DFT results

Calculations on the (1 0 0) surface of VP (vanadium phosphide) (No. 109) (14.1 Å film) with HSE06 hybrid DFT yield a computed band gap Eg of 0.00 eV. With MGGAC, we obtain for a neutral yttrium antisite on the silver site in yttrium silver sulfide (YAgS2) (No. 156) (36-atom cell) a computed widest band gap in the vicinity of the Fermi level of 2.577 eV and a computed electronic gap between occupied and empty levels of 0.000 eV. With PET-OMat-S (machine-learned potential), we obtain for the (1 0 0) surface of barium tungsten iron phosphide (BaWFeP2) (No. 119) (3.8 Å film) a specific surface energy of 1.22 J m⁻². With PBEsol+SOC, we obtain for a nickel atom occupying a zirconium lattice site in tetragonal zirconia (1 in 8) a net spin magnetisation per cell of 3.927 Bohr magnetons, a largest on-site spin moment of 1.955 Bohr magnetons and a maximum absolute local orbital moment of 0.115 Bohr magnetons. With GGA-PBEsol, we obtain for half-Heusler TaIrGe(1 1 0) (10.5 Å film) a specific surface energy of 2.63 J m⁻². With r2SCAN meta-GGA, we obtain for SrCoSeO6(11-20) (No. 149) (4.9 Å film) an average distance from each atom to its closest neighbor of 1.802 Å, an extent of the slab's atomic coordinates along the surface normal of 4.542 Å and a shortest nearest-neighbor distance of 1.635 Å. Calculations on a nitrogen atom occupying an oxygen lattice site (3-fold site) in glaserite-type K1.5Na0.5MoO4 (No. 164) (1 in 24) with GGA-PBEsol yield a substitution energy of 5.27 eV. With PET-MAD-S 1.6 (machine-learned potential), we obtain for radium yttrium molybdenum oxide (Ra2YMoO6) (No. 225) (remark: without LO-TO splitting) a maximum zone-center phonon frequency (no LO-TO splitting) of 654 cm^-1. With r2SCAN meta-GGA, we obtain for Na2TiNi2S4 (C2/m) a heat of formation of -1.10 eV/atom. With GGA-PBEsol, we obtain for the neutral platinum vacancy in Fe-Rh-Pt compound FeRh2Pt (No. 123) (32-atom cell, from the pure elements) an E_f of 2.76 eV. With r2SCAN+SOC, we obtain for Si substituting for Ge (next to 3 Cu and 6 Sc) in ScCuGe (P31m) (1 in 9) (remark: doubtful: it includes the strain energy of another functional's geometry) a substitution energy of 0.06 eV. Calculations on the Mn-Fe-Co compound Mn2FeCo7 (No. 1) with BEEF-vdW (remark: doubtful: it includes the strain energy of another functional's geometry) yield an excess enthalpy over a mechanical mixture of C2/m MnFe4 and C2/m MnCo4 of -18.74 meV atom⁻¹. With GGA-PBEsol, we obtain for magnesium lead sulfide (Mg2PbS3) (No. 164) an ε(0) of 28.3. With HSE06 hybrid DFT, we obtain for a 2D form of silver hafnium chloride (Ag2HfCl6) a computed widest band gap in the vicinity of the Fermi level of 4.101 eV and a computed electronic gap between occupied and empty levels of 4.101 eV. With r2SCAN meta-GGA, we obtain for Ga substituting for Sn (site 2 of 3) in Ca2AgZn3Sn4 (C222) (1 in 12) an average DOS within approximately ±0.4 eV of the Fermi level of 0.252 states/eV per atom. With r2SCAN+D3(BJ), we obtain for the (1 1 0) surface of yttrium zinc silicide (Y3Zn2Si4) (No. 12) (11.3 Å film) a vacuum work function of 3.56 eV. With GGA-PBEsol, we obtain for the (0 1 0) surface of niobium platinum germanide (NbPtGe) (No. 62) (9.8 Å film) a vacuum work function of 4.64 eV. With r2SCAN+D4, we obtain for the (0 1 0) surface of indium gallium aluminum antimonide (InGa4AlSb6) (No. 8) (6.5 Å film) a specific surface energy of 0.58 J m⁻². With N12, we obtain for a neutral cadmium antisite on the ytterbium site (14-fold site) in Yb-Cu-Cd compound Yb5Cu2Cd (No. 140) (32-atom cell, from the pure elements) (remark: doubtful: it includes the strain energy of another functional's geometry) an E_f of -0.21 eV. Calculations on ordered Cs0.5K0.5AsF4 (No. 5) with PBEsol+D3(BJ) yield a mean atomic volume of 17.7 A^3/atom. Calculations on the (1 1 0) surface of Ca-Pt-Pd compound Ca2PtPd (No. 225) (4.9 Å film) with r2SCAN meta-GGA yield a vacuum work function of 2.99 eV. With HSE06 hybrid DFT, we obtain for HfAsP (No. 129) an average DOS within approximately ±0.4 eV of the Fermi level of 0.275 states/eV per atom. Calculations on a (110) film of Ti2NbCo (about 8 Å thick (on the ordered crystal's own axes), with Fe for the outermost Co) with GGA-PBEsol yield an average distance from each atom to its closest neighbor of 2.508 Å, a height difference Δz between the highest and lowest atoms of 6.422 Å and a nearest-neighbor distance between a substituted site and the rest of the film of 2.369 Å. With HSE06 hybrid DFT, we obtain for a neutral selenium antisite on the sulfur site (site 2 of 2) in Pb6S3Se2Te (No. 164) (36-atom cell, from the pure elements) an E_f of -0.07 eV. Calculations on the Zr-Pd-In compound ZrPdIn5 (No. 123) with optB88-vdW yield an average DOS within approximately ±0.4 eV of the Fermi level of 0.481 states/eV per atom. Calculations on iron arsenide (FeAs4) (No. 12) with GGA-PBEsol yield a unit cell dimension a of 10.25 Å, a lattice constant b of 3.733 Å, a cell parameter along the c axis of 4.910 Å, a mass density of 6.644 g/cm^3, an average distance from each atom to its closest neighbor of 2.318 Å and a lattice parameter β (conventional cell) of 108.9 degrees. With DD-RSH-CAM, we obtain for a nickel atom occupying a germanium lattice site in phenacite-type germanium nitride (1 in 18) a computed electronic gap between occupied and empty levels of 1.114 eV, a net spin magnetisation per cell of 4 Bohr magnetons and a largest on-site spin moment of 2.277 Bohr magnetons. Calculations on the (11-20) surface of Mo2Ru3Ni (P3m1) (4.1 Å film) with r2SCAN meta-GGA yield an average DOS within approximately ±0.2 eV of the Fermi level of 1.113 states/eV per atom. With TASK, we obtain for an antimony atom occupying a sulfur lattice site (site 1 of 3) in MgZn5S3Te3 (No. 156) (1 in 9) a computed widest band gap in the vicinity of the Fermi level of 1.636 eV and a computed electronic gap between occupied and empty levels of 0.000 eV. Calculations on a scandium atom occupying a zirconium lattice site (next to 6 S) in ordered Hf0.6Zr0.4S1.2Se0.8 (No. 156) (1 in 6) with HSE06+D3(BJ) (remark: doubtful: the moment doesn't fit the electron count, so bands are partly filled on this k-mesh) yield a computed widest band gap in the vicinity of the Fermi level of 0.892 eV, a computed electronic gap between occupied and empty levels of 0.000 eV, a net spin magnetisation per cell of 0.500 Bohr magnetons and a largest on-site spin moment of 0.086 Bohr magnetons. With HSE06 hybrid DFT, we obtain for ordered Sn0.5Ge0.25Si0.25(0 0 1) (No. 11) (20.9 Å film, hydrogen-capped) a computed band gap Eg of 0.87 eV. Calculations on a lead atom occupying an indium lattice site (9-fold site) in Co-Au-In compound CoAuIn3 (No. 156) (1 in 18) with BLYP (remark: doubtful: it includes the strain energy of another functional's geometry) yield a substitution energy of 0.75 eV.